DFT results

r²SCAN+rVV10 gives one Kr atom in hydrogenated amorphous silicon carbonitride (SiCN:H) with 39% H (modelled as Si36N22C28H54) (at one cell's bottleneck, centred 1.69 Å from the nearest atom of the undisturbed glass, closest contact Kr to H 2.72 Å, at the transition state) (remark: the glass is a bond-switching model) a harmonic wavenumber of the guest with the glass held still (highest mode) of 100 cm-1 and a harmonic wavenumber of the guest with the glass held still (2nd highest mode) of 60 cm-1.
LAK + Landauer transport predicts that aluminum on the nickel sublattice at the asymmetric Σ75 boundary between (3 -4 0) and (2 -11 10) grains of CsCl-type NiAl misoriented by 52.2° (areal antisite concentration of 6.5 nm⁻², lowest-energy geometry obtained) (remark: the same calculation in r2SCAN missed its lab check on pure metals' clean boundaries; may depend on the cell's size; may not be converged) has a specific resistance of 1.03 fΩ m², a mean electron reflection probability (incident from the (3 -4 0) grain) of 51.1 %, a mean electron reflection probability (incident from the (2 -11 10) grain) of 51.6 % and a Landauer conductance per area of 0.5008 ×10¹⁵ S/m².